DFT results

compound; symmetry; case; theory; remark; result; lab value
RuCoAl2; Cmmm, No. 65; -; SG4; -; "elastic stiffness coefficient c33 343.1 GPa; elastic stiffness coefficient c44 135.7 GPa; isotropic Poisson ratio (VRH) 0.254; polycrystalline P-wave velocity 7.089 km/s; transverse sound velocity vt of the polycrystalline aggregate 4.071 km/s; Debye temperature derived from elastic moduli 583.1 K"; -
TaNb2CN2; P3m1, No. 156; -; HSE03; -; mean density of states in a window of roughly ±0.4 eV centred on EF 0.261 states/eV per atom; -
trirutile-type magnesium ditantalate; -; Au dopant on a Ta site, 1 of 8 replaced; GGA-PBEsol; -; "cell parameter a 4.717 Å; c-axis length 9.199 Å; volume change per atom -0.275 %"; -
dicalcium germanate; Fddd, No. 70; Sb dopant on a Ge site, 1 of 6 replaced; HSE; -; "calculated largest gap near EF 3.218 eV; calculated occupied-unoccupied gap 1.169 eV; total spin moment ms of the cell 1 Bohr magnetons; highest spin magnetic moment among all atomic sites 0.247 Bohr magnetons"; -
elemental silicon; C2/m, No. 12; -; rVV10; -; calculated minimum direct energy gap 0.695 eV; Si (phase not stated): smallest direct gap = 3.4 eV (4.2 K, at the Γ point)
Nb9Ni2Pt16; C2/m, No. 12; distant dopant pair; SevenNet-0 (machine-learned potential); -; E_int of the pair (< 0 for attraction) -0.022 eV; -
BeCdHgTe3; Cm, No. 8; (010) slab, 8.7 Å slab; GGA-PBEsol; -; electron affinity (EA) 3.7 eV; -
PdCuGaO4; Imma, No. 74; -; B3PW91; -; "calculated largest gap near EF 1.140 eV; calculated occupied-unoccupied gap 1.140 eV"; -
V2GaC; P63/mmc; Mn substituting for Ga, 1 in 8; MACE-MPA-0 (machine-learned potential); -; energy of substitution 1.0 eV; -
Ba2Au3Zn4Sn; C222, No. 21; -; rev-vdW-DF2; -; mean density of states in a window of roughly ±0.4 eV centred on EF 0.504 states/eV per atom; -
La2PtGe3; Pmm2, No. 25; Lu dopant on a La site (next to 10 Ge and 2 Pt), 1 of 8 replaced; r²SCAN; -; mean density of states in a window of roughly ±0.4 eV centred on EF 0.405 states/eV per atom; -
Zr5Ge3; P63/mcm; -; GGA-PBEsol; -; mean density of states in a window of roughly ±0.4 eV centred on EF 0.535 states/eV per atom; -
Co2PtNi3Al6; P2/m; (100) surface, 6.1 Å film; r²SCAN; -; net magnetization 0.2 μB per atom; -
ordered Mg0.5Zn0.5Se; Pmn21, No. 31; (100) slab, 8.2 Å slab; DFT-LDA; doubtful: it includes the strain energy of another functional's geometry; surface energy σ 0.5 J m-2; -
Mg2Rh2Si; P4/mbm, No. 127; neutral antisite Mg on the Si sublattice, relative to the pure elements, supercell of 40 atoms; MS2; doubtful: it includes the strain energy of another functional's geometry; defect formation enthalpy ΔHf 1.0 eV; -
Mo2CrRuN4; P-3m1; -; MACE-MPA-0 (machine-learned potential); without LO-TO splitting; maximum zone-center phonon frequency (no LO-TO splitting) 553 cm⁻¹; -
BaAg4Sb2; P42/mnm, No. 136; -; vdW-DF2; -; mean density of states in a window of roughly ±0.4 eV centred on EF 0.260 states/eV per atom; -
ordered In2Si0.75Ge0.25O; C2, No. 5; -; SevenNet-l3i5 (machine-learned potential); -; bulk modulus K 38 GPa; -
Hf3Zr2WSi6C12; P31m, No. 157; -; SCAN; doubtful: it includes the strain energy of another functional's geometry; formation energy per atom -0.1 eV/atom; -
ordered NbMoS1.5Se2.5; Cm, No. 8; -; SevenNet-l3i5 (machine-learned potential); doubtful: it includes the strain energy of another functional's geometry; formation energy per atom -0.8 eV/atom; -
Ti2WGe2; P4/mbm; -; PET-OMat-S (machine-learned potential); -; bulk modulus K 165 GPa; -
ordered Hf0.4Zr0.6Se1.4Te0.6; Cm, No. 8; atomically thin sheet, 2 monolayers; rVV10; -; cleaving energy 0.4 J m-2; -
YPo; Fm-3m; neutral Y-on-Po antisite, 32-atom cell, Y-rich; PET-MAD-S 1.6 (machine-learned potential); -; defect formation enthalpy ΔHf 2.3 eV; -
Ta2WB2; P4/mbm, No. 127; (100) slab, 15.2 Å slab; HSE; doubtful: it includes the strain energy of another functional's geometry; surface energy σ 4.1 J m-2; -
Si3CN4; Pm, No. 6; -; PET-MAD-S 1.6 (machine-learned potential); -; "transverse sound velocity vt of the polycrystalline aggregate 5.931 km/s; Debye temperature derived from elastic moduli 887.9 K"; -
stishovite (silicon dioxide); P42/mnm, No. 136; Pt dopant on a Si site, 1 of 16 replaced; HSE; -; energy of substitution 7.7 eV; -
ScHCl; R-3m; Bi substituting for Sc, 1 in 8; rev-vdW-DF2; -; mean density of states in a window of roughly ±0.4 eV centred on EF 0.192 states/eV per atom; -
In3Al3S2Te4; Cm, No. 8; -; DFT-LDA; -; calculated VBM–CBM gap 1.2 eV; -
CaPt2Ga2; P4/nmm, No. 129; (100) slab, 8.2 Å slab; DFT-LDA; -; mean density of states in a window of roughly ±0.2 eV centred on EF 0.464 states/eV per atom; -
YFe4Sn6; -; thin film exposing the (001) face, about 9 Å thick, orientation given in the ordered crystal's axes, with germanium in place of the outermost tin; GGA-PBEsol; -; net magnetization 0.6 μB per atom; -
ZrAuInSn; Pmmm, No. 47; neutral In-site vacancy, relative to the pure elements, supercell of 32 atoms; PET-OMAD-S (machine-learned potential); -; defect formation enthalpy ΔHf 0.7 eV; -
YSc3Al2N6; C2/m, No. 12; neutral antisite Al on the Sc sublattice (site 2 of 2), simulation box of 36 atoms; HISS; -; "calculated largest gap near EF 2.173 eV; calculated occupied-unoccupied gap 2.173 eV"; -